{"formula": "PtI2Br2", "sg": "P2/m", "xc": "rVV10", "average distance from the I site to its first coordination shell [angstrom]": 2.754}
{"formula": "K2InI5", "sg": "C2", "xc": "HSE06", "average distance from the I site to its first coordination shell [angstrom]": 2.864}